Simulation summary

monoclinic ordered Mo0.25W0.75O3 in Pm, no. 6 / HISS (remark: doubtful: the cell and its end members may not have kept one structure) / energy of mixing from WO3 and MoO3 in the Pbcm structure: 2.793 meV/atom